TaNb4C5 in P-6m2, on the lattice of TaNb4N5
functional: DFT-PBE
average DOS within approximately ±0.2 eV of the Fermi level: 0.738 states/eV per atom